Computed values

r2SCAN predicts that Ru on the Rh site in CrRh3 (space group Pm-3m) (1 in 24) (remark: doubtful) has an a of 3.786 Å, a doped-site bond distance d_avg, averaged over the 12 nearest neighbours of 2.669 Å and a change in average atomic volume of 0.033 %.
PBEsol predicts that Co5Pd (space group P4/mmm) has an a of 2.542 Å and a unit cell dimension c of 10.39 Å.
r2SCAN gives I on the Te site in AgCuGa2Se2Te2 (space group C2) (1 in 10) an a of 8.434 Å, a length of lattice vector b of 11.73 Å, a unit cell dimension c of 5.962 Å, a doped-site bond distance d_avg, averaged over the 4 nearest neighbours of 2.849 Å and a change in average atomic volume of 1.296 %.
r2SCAN gives Ag on the Cu site in tetragonal SrCuO2 (1 in 8) an a of 3.949 Å, a unit cell dimension c of 3.431 Å, a doped-site bond distance d_avg, averaged over the 4 nearest neighbours of 2.099 Å and a change in average atomic volume of 1.683 %.
PBEsol gives MAX-phase Zr2GaC an a of 3.294 Å, a unit cell dimension c of 14.11 Å, a density of 6.616 g/cm^3, an average nearest-neighbor distance of 2.449 Å and a shortest interatomic contact of 2.277 Å.
r2SCAN predicts that P on the Se site (site 3 of 6) in Hf2Se3 (space group Cc) (1 in 24) has an a of 11.17 Å, a length of lattice vector b of 6.455 Å, a unit cell dimension c of 13.06 Å, a doped-site bond distance d_avg, averaged over the 4 nearest neighbours of 2.526 Å and a change in average atomic volume of 0.029 %.
r2SCAN predicts that V4Ni5 (space group I4/mmm) has an a of 7.905 Å and a unit cell dimension c of 3.320 Å.
r2SCAN predicts that Ti3MoC2N2 (space group C2) has an a of 6.055 Å, a length of lattice vector b of 8.655 Å, a unit cell dimension c of 4.271 Å, a density of 6.094 g/cm^3, an average nearest-neighbor distance of 2.106 Å and a Ti–neighbour distance averaged over the 6 closest atoms of 2.145 Å.